Crystal & Space group & Case & Method & Result \\
\hline
SrCdBiF & P4/nmm, #129 & -1% uniaxial strain parallel to [110] & PET-OMat-S (machine-learned potential) & energy difference ΔE with respect to the unstrained lattice 0.257 meV per atom; uniaxial stress (tension positive) -0.325 GPa \\
Hg5SSeTe3 & R3m, #160 & [0001] axis strained by +2%, remaining dimensions unchanged & SevenNet-l3i5 (machine-learned potential) & energy difference ΔE with respect to the unstrained lattice 2.560 meV per atom; uniaxial stress (tension positive) 1.209 GPa \\
L12 TiAl3 & Pm-3m, #221 & [110] axis strained by +1%, remaining dimensions unchanged & MEAM (force field) & energy difference ΔE with respect to the unstrained lattice 1.017 meV per atom; uniaxial stress (tension positive) 1.953 GPa \\
SrSc2O4 & Ama2, #40 & under biaxial strain of +0.5% in the (010) plane & PBEsol & energy difference ΔE with respect to the unstrained lattice 0.250 meV per atom; average in-plane stress (tensile positive) 0.480 GPa \\